BaLa2Fe2O7 (I4/mmm) by r2SCAN => volume 13.4 Å³/atom
AgCuCdGeSe4 (I-4) by r2SCAN+rVV10 => volume 24.3 Å³/atom